compound	space group	expt.	theory	result
NdTeO3Br	#129	-	r2SCAN+rVV10 and r2SCAN	mean ε_∞ 6.77
InPSe3S	#1	-	r2SCAN	mean ε_∞ 6.30; ⟨ε_static⟩ 9.6; average polar phonon energy 22 meV; mean energy of the phonon modes ⟨E_ph⟩ 24 meV
Ba5Sb2O10	Cmc21	-	r2SCAN	mean ε_∞ 3.76
BeCdSn2As4	#121	-	r2SCAN+rVV10 and r2SCAN	mean ε_∞ 13.70
In3AsSe3	#8	-	r2SCAN+rVV10 and r2SCAN	mean ε_∞ 7.97
Zr2Ni2GaBi	#122	-	r2SCAN	mean ε_∞ 20.48
Bi5Nb3O15	#30	-	r2SCAN+rVV10 and r2SCAN	mean ε_∞ 5.60
AgAlO2	#160	-	r2SCAN	mean ε_∞ 5.10
Bi4SnTe7	P-3m1	-	r2SCAN+rVV10 and r2SCAN	mean ε_∞ 27.31
Sr(BF4)(PF6)	#189	-	r2SCAN	mean ε_∞ 1.87
AgMgGaTe3	#8	-	r2SCAN+rVV10 and r2SCAN	mean ε_∞ 7.93
LiTaO3	Pnma	LiTaO3 (R3c): electronic permittivity 4.5 (single crystal, in the basal plane, 300 K, infrared reflectivity fit)	r2SCAN	mean ε_∞ 4.56
tetradymite-type Bi2Te2Se	#166	-	r2SCAN+rVV10 and r2SCAN	mean ε_∞ 19.92
Bi2TeO6	#64	-	r2SCAN	mean ε_∞ 5.42
Ba4SnF10	#87	-	r2SCAN	mean ε_∞ 2.50
Ba4AsPO	#63	-	r2SCAN+rVV10 and r2SCAN	mean ε_∞ 7.49